Na3NiF6 (P21/c), O substituting for F (site 2 of 3), 1 in 24 / HSE06 hybrid DFT / substitution energy 3.44 eV
CsCl-type VRu, antimony substituting for ruthenium (Sb_Ru), substitution level 1/16 / SevenNet-0 (machine-learned potential) / substitution energy 0.99 eV
Zr2InN (P63/mmc), Bi substituting for In, 1 in 8 / DFT (PBEsol) / substitution energy 0.36 eV
trigonal Ta₅VCN₅ (P3m1), tin substituting for vanadium (Sn_V), substitution level 1/4 / HSE06 hybrid DFT (remark: doubtful: it includes the strain energy of another functional's geometry) / substitution energy 5.86 eV
orthorhombic BaIr₂Sn₂ (Cmme), nickel substituting for iridium (Ni_Ir) (4-fold site), substitution level 1/12 / optB88-vdW (remark: doubtful: it includes the strain energy of another functional's geometry) / substitution energy 0.19 eV
trigonal In₂Ga₆As₅Sb₃ (P3m1), sulfur substituting for arsenic (S_As) (site 3 of 5), substitution level 1/15 / DFT (PBEsol) / substitution energy 0.18 eV
tetragonal Ca₂PdZn₄Si₃ (P4̄m2), sodium substituting for calcium (Na_Ca), substitution level 1/8 / DFT (PBEsol) / substitution energy 1.73 eV
ZrNi2Si2 (P4/nmm), Hf substituting for Zr, 1 in 8 / mBEEF (remark: doubtful: it includes the strain energy of another functional's geometry) / substitution energy 0.45 eV
hexagonal Pt₃In₂ (P6₃/mmc), nickel substituting for platinum (Ni_Pt), substitution level 1/24 / PET-OMat-S (machine-learned potential) / substitution energy 0.61 eV
monoclinic Rb₂Ag₄S₃ (C2/m), antimony substituting for sulfur (Sb_S) (site 3 of 3), substitution level 1/12 / DFT (PBEsol) / substitution energy 1.68 eV
ScSbSeTe₂, bromine substituting for selenium (Br_Se) in a sheet, substitution level 1/4 / r2SCAN+rVV10 / substitution energy 0.43 eV
L12 Ni₃Fe, palladium substituting for iron (Pd_Fe), substitution level 1/8 / OFR2 (remark: doubtful: it includes the strain energy of another functional's geometry) / substitution energy 0.64 eV
cubic CoAlSi (F4̄3m), copper substituting for cobalt (Cu_Co), substitution level 1/8 / DFT-LDA / substitution energy 0.68 eV
PtS (P42/mmc), Sn substituting for S, 1 in 16 / SCAN+rVV10 (remark: doubtful: it includes the strain energy of another functional's geometry) / substitution energy 3.47 eV
K4Cu2SbBi (Amm2), Sn substituting for Sb, 1 in 4 / DFT (PBEsol) (remark: doubtful) / substitution energy 1.27 eV
orthorhombic CaMg₂MnSe₄ (Fmmm), bismuth substituting for selenium (Bi_Se) (next to 1 Ca, 4 Mg and 1 Mn), substitution level 1/16 / DFT-LDA (remark: doubtful: it includes the strain energy of another functional's geometry) / substitution energy 3.17 eV
ZrTiSe4 (P2/m), Rh substituting for Zr, 1 in 4 / PET-OMat-S (machine-learned potential) (remark: doubtful: it includes the strain energy of another functional's geometry) / substitution energy 3.05 eV
chalcopyrite CdSiAs₂, gold substituting for cadmium (Au_Cd), substitution level 1/10 / vdW-DF-cx (remark: doubtful: it includes the strain energy of another functional's geometry) / substitution energy 0.91 eV
monoclinic HfSe₃ (P2₁/m), boron substituting for selenium (B_Se) (site 3 of 3), substitution level 1/24 / SOGGA11 (remark: doubtful: it includes the strain energy of another functional's geometry) / substitution energy 2.59 eV
monoclinic La₂Ir₂Ni (C2/m), cobalt substituting for iridium (Co_Ir), substitution level 1/12 / BEEF-vdW (remark: doubtful: it includes the strain energy of another functional's geometry) / substitution energy 1.20 eV
orthorhombic Ta₂O₅ (Cmmm), ruthenium substituting for tantalum (Ru_Ta), substitution level 1/8 / DFT (PBEsol) / substitution energy 7.85 eV
paraelectric BaAl₂O₄, sulfur substituting for oxygen (S_O) (5-fold site), substitution level 1/24 / r2SCAN meta-GGA / substitution energy 3.45 eV
tetragonal Cd₃ZnS₄ (P4̄m2), mercury substituting for cadmium (Hg_Cd) (site 2 of 2), substitution level 1/12 / DFT-LDA (remark: doubtful: it includes the strain energy of another functional's geometry) / substitution energy 0.60 eV
Ti2As (P31m), Nb substituting for Ti (12-fold site), 1 in 18 / OFR2 (remark: doubtful: it includes the strain energy of another functional's geometry) / substitution energy 0.79 eV
Cu3AsS2Se2 (Fmm2), Sb substituting for As, 1 in 4 / DFT (PBEsol) / substitution energy -0.15 eV
BeZn3Te4 (P3m1), Al substituting for Be, 1 in 4 / HSE06 hybrid DFT (remark: doubtful: it includes the strain energy of another functional's geometry) / substitution energy 0.98 eV
rhombohedral MgHgZn₂Te₄ (R3m), indium substituting for zinc (In_Zn) (site 2 of 2), substitution level 1/8 / DFT (PBEsol) / substitution energy 0.87 eV
monoclinic La₂MoO₆ (P2₁/c), niobium substituting for molybdenum (Nb_Mo), substitution level 1/4 / DFT (PBEsol) / substitution energy -0.17 eV
Sc3Zn8Al (R3m), Sn substituting for Al, 1 in 4 / PET-MAD-S 1.6 (machine-learned potential) / substitution energy 0.16 eV
monoclinic Au₃Ag₇In₂ (P2/m), tin substituting for indium (Sn_In), substitution level 1/4 / HSE06 hybrid DFT / substitution energy 0.18 eV
CaF2-type CoSi₂, arsenic substituting for cobalt (As_Co), substitution level 1/8 / DFT (PBEsol) / substitution energy 2.81 eV
trigonal Pd₂Si (P31m), tin substituting for palladium (Sn_Pd) (4-fold site), substitution level 1/18 / r2SCAN meta-GGA / substitution energy 3.37 eV